DFT results

We ran DFT (r2SCAN) on an O atom (bonded to 3 In and 1 Zn; 3.97 Å from the defect) at an O vacancy with one H 3.7 Å away (charge -1; as H on metal; the missing O was bonded to 3 In; the metals nearest to the vacant site are In at 1.9 Å, In at 2.0 Å, In at 2.4 Å, In at 2.7 Å and Zn at 4.0 Å) in a-In-Zn-O (cation ratio In:Zn = 5:1) (remark: such values missed their lab check; a learned potential made the glass; the structure isn't a minimum in HSE06; it may ionize in a larger cell; metals trap two of the electrons, and in HSE06 such forms are almost never as stable as charge +1; the sign means little, as η is near 1) and found that its ¹⁷O quadrupole coupling constant (C_Q) is -1.72 MHz and its asymmetry ηQ of the quadrupole coupling tensor is 0.94.